| Formula | Case | Method | Remark | Binding energy E_b of the zirconium 3d5/2 level with respect to the vacuum level of the surface without adsorbates (calibrated to one measured line) [eV] |
|---|---|---|---|---|
| hydroxylated monoclinic ZrO2(-111), with 4.5 bridging OH per nm² | surface Zr atom (bonded to 6 O, and to O of the adsorbate; 1.3 Å below the adsorbate-free surface's top heavy atom) beside intact adsorbed MeSO3H, coverage 0.75 per nm² | HSE06 ΔSCF on r²SCAN+rVV10 geometries | its lab check passed, but had no case like this; its calibration, in a metal, may not carry over; at best metastable, as a reacted form is lower; a bond of the surface opens; less sure for a transition metal in a compound | 186.54 |
| α-cristobalite SiO2(101) surface with 4.9 single silanol groups per nm² | Zr atom (in C9H24N3O3Zr; bonded to 3 N, and to 2 O of the surface) of the adsorbed product of the step O-Zr(NEtMe)3* + O3 → O-Zr(NEtMe)2(NMeCHMe-OOOH)* (earlier: Zr(NEtMe)4 binds at O-H and loses NEtMe as HNEtMe), at a coverage of 0.61/nm² | PBEsol ΔSCF on r²SCAN+rVV10 geometries | its lab check passed, but had no case like this; its calibration, in a metal, may not carry over; the product may have lower forms; less sure for a transition metal in a compound | 185.67 |